{"compound": "gas-phase dissociative ionization e⁻ + Ru(EtCp)Me(CO)2 → Ru(EtCp)Me(CO) + CO⁺ + 2 e⁻", "method": "B2GP-PLYP-D3(BJ)//ωB97X-D3(BJ)", "remark": "not checked against measurements", "thermochemical threshold energy at 0 K [eV]": 16.32}
{"compound": "H-Si(110) surface with each top Si atom singly terminated", "system": "etch step (*Si)(*SiH)2Si(OH) + HF(g) → (*Si)(*SiH)SiF(OH) + *SiH2 (HF breaking the Si-Si chain bond), A_cell = 1.25 nm²", "method": "HSE06-D3(BJ)//r²SCAN+rVV10 with a ωB97M-V cluster correction", "remark": "not checked against measurements", "adsorption energy before reaction (negative if bound) [eV]": -0.42, "reaction energy (from the separated reactants to the product) [eV]": -0.32}
{"compound": "gaseous IrH(PF3)", "system": "name: hydrido(trifluorophosphine)iridium", "method": "binary-encounter-Bethe (BEB) theory on Hartree-Fock orbitals with an ωB97M-V threshold", "remark": "not checked against measurements; Hartree-Fock's electronic state may differ from DFT's", "electron-impact ionization rate coefficient (Maxwellian electrons, kT = 2 eV) [m³/s]": 5.2e-16, "electron-impact ionization rate coefficient (Maxwellian electrons, kT = 3 eV) [m³/s]": 3.3e-15, "electron-impact ionization rate coefficient (Maxwellian electrons, kT = 5 eV) [m³/s]": 1.8e-14, "electron-impact ionization rate coefficient (Maxwellian electrons, kT = 10 eV) [m³/s]": 8.3e-14}
{"compound": "gas-phase reaction Rh(allyl)(cod) + NH3 → Rh(NH2)(cod) + propene", "system": "cod: 1,5-cyclooctadiene", "method": "CCSD(T)//PBE0-D3(BJ)", "remark": "not checked against measurements; the saddle lies below the separated products; the barrier from the reactants' complex may be much higher", "activation enthalpy at 298 K (one step, from separated reactants) [kJ/mol]": 79.0}
{"compound": "zinc-blende InP", "space_group": "F4̄3m", "system": "arsenic atom occupying a phosphorus lattice site (AsP), neutral charge state", "method": "DFT-PBEsol", "on-site force constant of As (in any direction) [eV/Å²]": 9.9}
{"compound": "the reaction MoO(OH)* → MoO* + OH* on Mo/Si-terminated tetragonal MoSi2(110)", "method": "rev-vdW-DF2", "remark": "this method missed its lab check", "activation barrier from the adsorbed reactant [eV]": 1.74}
{"compound": "rutile cell of 8 TiO₂ formula units with substitution of 1 In for Ti and 1 Cl for O", "system": "energetically most favorable arrangement found, stress-free monoclinic cell (Cm)", "method": "HSE06 on r²SCAN+rVV10 geometries", "remark": "not checked against measurements", "computed band gap [eV]": 3.6}
{"compound": "the Σ3 (110) twist grain boundary in rock-salt ZrN", "method": "LAK + Landauer transport", "remark": "the same calculation in r2SCAN missed its lab check on pure metals' clean boundaries", "specific resistance [fΩ m²]": 2.78, "mean electron reflection probability [%]": 76.0, "Landauer conductance per area [×10¹⁵ S/m²]": 0.2729}